Computed values

We ran r²SCAN on an O atom (bonded to 1 In and 2 Ga; 2.55 Å from the defect) at an O vacancy with one H 3.3 Å away (charge -1; as H on metal; the missing O was bonded to 2 Ga and 1 Zn; the metals nearest to the vacant site are In at 1.5 Å, Ga at 1.8 Å, Zn at 2.1 Å, In at 3.2 Å and Ga at 3.3 Å) in amorphous 1:2:1 indium-gallium-zinc oxide (remark: such values missed their lab check; a learned potential made the glass; metals trap two of the electrons, and in HSE06 such forms are almost never as stable as charge +1) and found that its C_Q(¹⁷O) is 5.41 MHz and its EFG tensor asymmetry is 0.35.
We ran r²SCAN on a Ga atom (bonded to 4 O; 3.33 Å from the defect) at interstitial H (charge -1; as a hydroxyl; nearest metals Ga at 2.4 Å, Zn at 2.5 Å, Zn at 3.1 Å, Ga at 3.1 Å and Zn at 3.2 Å) in amorphous gallium zinc oxide with an atomic Ga:Zn ratio of 2:1 (remark: not checked against measurements; a learned potential made the glass; it may ionize in a larger cell; metals trap two of the electrons; without the cell's charged background, about 0.2 eV higher per unit of positive charge; with the core hole its sign may differ) and found that its initial-state Ga 1s core-level binding energy shift relative to the Ga average in the defect-free film is 0.06 eV and its initial-state Ga 1s core-level binding energy shift relative to the same atom in the defect-free structure is -0.13 eV.
We ran r²SCAN on HSE06 geometries on the Au–Fe complex (Au_Si–Fe_i) in c-silicon (charge -1, spin 2, about Cs symmetry, nucleus: Si with 4 Si at 2.33 to 2.36 Å, 4.74 Å from the atom with the most spin, mean of 2 alike) (remark: the ground state is unsure) and found that its spin density integrated over the atom's Voronoi cell is 0.049 electrons.
We ran r²SCAN+rVV10 on MgCp2 adsorbed on bare InP(110) (non-dissociative adsorption, θ = 0.68 nm⁻²) (remark: partly dissociated, with a bond stretched by over 18%) and found that its surface preparation energy (distortion to the adsorption geometry) is 0.43 eV, its adsorbate strain energy (distortion/interaction analysis) is 1.57 eV, its interaction term of the adsorption energy, with adsorbate and surface in their deformed geometries is -3.18 eV and its change in nonlocal dispersion energy on adsorption is -0.52 eV.
We ran r²SCAN on an O atom (bonded to 1 Ga and 2 Zn; 3.27 Å from the defect) at an O vacancy holding one H (charge -1; as H on metal; the missing O was bonded to 4 Zn; nearest metals Zn at 1.7 Å, Zn at 2.0 Å, Zn at 2.3 Å, Zn at 2.7 Å and Zn at 3.3 Å) in amorphous gallium zinc oxide with an atomic Ga:Zn ratio of 1:2 (remark: not checked against measurements; a learned potential made the glass; it may ionize in a larger cell; metals trap two of the electrons, and in HSE06 such forms are almost never as stable as charge +1; includes a lasting rearrangement of the glass; without the cell's charged background, about 0.2 eV higher per unit of positive charge; with the core hole its sign may differ) and found that its initial-state O 1s core-level binding energy shift relative to the O average in the defect-free film is -0.23 eV and its initial-state O 1s core-level binding energy shift relative to the same atom in the defect-free structure is -0.08 eV.
When Ge (Fd-3m) doped with 0.781 at.% substitutional V (3.4×10²⁰ cm⁻³) (periodic arrangement of neutral dopant atoms, undoped bulk r2SCAN cell dimensions, without spin-orbit coupling, E_CBM evaluated at L) is calculated with LAK on r²SCAN geometries (remark: not checked against measurements), the spin-down (minority) shift on doping of the lowest branch of the split conduction band edge is 0.029 eV, the weight of the conduction band minimum (CBM) state in its lowest split level, minority spin is 83 %, the shift of the second-lowest minority-spin CBM-derived level upon doping is 0.137 eV and the spectral weight of the second-lowest-energy component of the split conduction band minimum in the minority-spin channel is 11 %.
We ran PBEsol on interstitial H at the metastable form of the coincidence interface of RuAl(110) with O-terminated α-quartz SiO2(0001) (solute coverage 1 atom per 1.26 nm², 10:6 coincidence cell, 0° rotation, SiO2 strained 1.1% and -1%) (remark: the same calculation in r2SCAN missed its lab check; an idealized interface, with no sites tried inside the SiO2; the partner has distorted; the clean interface may be only metastable; the interface was relaxed in a higher electronic state; the fracture surfaces are metastable; the conductor would break within itself first; the bare oxygen-rich face may have a lower form) and found that its Rice-Wang change in work of separation per solute atom, solute on the RuAl fracture surface (negative if embrittling) is -0.09 eV.
When gaseous AlCl(OtBu) (name: (tert-butoxo)chloroaluminium) is calculated with binary-encounter-Bethe (BEB) theory on G0W0 levels//ωB97X-D3(BJ) (remark: this method missed its lab check), the maximum total electron ionization cross section σ_max is 19.7 Å².